Q: What does HSE06 give for a boron–scandium defect pair (B_Ga–Sc_Ga) in wurtzite GaN (charge +1, spin 1/2, about Cs symmetry, nucleus: N with 3 Ga at 1.94 to 1.96 Å, with the most spin)?
A: The ¹⁴N principal hyperfine coupling constant (smallest in magnitude) is -5.67 MHz, the ¹⁴N HFC principal value Aii (second largest in magnitude) is -5.83 MHz, the ¹⁴N hyperfine A-tensor eigenvalue with the largest absolute value is 107 MHz and the core spin-polarisation contribution to the ¹⁴N Fermi contact term is -38.5 MHz.

Q: What does TASK give for yttrium substituting for aluminum near the interface of amorphous Al2O3 on amorphous InGa3Zn2O8 (0.2 Å into the amorphous InGa3Zn2O8 from interface 1, at a site bonded to 5 O) (remark: one site in one model; shallow levels aren't counted)?
A: The only stable charge state within the gap of amorphous InGa3Zn2O8 is 0.00 e.

Q: What does r2SCAN give for a fluorine–tantalum defect pair (F_O–Ta_Hf) in HfZrO4 (space group Pc, no. 7) (an ordered alloy, in its lowest form at each charge) (remark: the pair may not be bound; its two charges lie on unlike sites or axes; not checked against measurements)?
A: The ε(+/2+) − Ev is 3.73 eV, the pressure coefficient of ε(+2/+1) − EV is 1 meV/GPa and the pressure coefficient of the (+2/+1) transition level relative to the conduction band, as depth below the CBM is 12 meV/GPa.

Task: estimate the rev-vdW-DF2 result for adsorbed Si2Cl6 on tetragonal MoSi2(112) (Si termination, 4.8 I/nm² preadsorbed) (1.24 nm² cell).
Answer: chlorine–silicon bond length in the adsorbate 2.05 angstrom and intramolecular Si–Si bond length of the adsorbed species 2.35 angstrom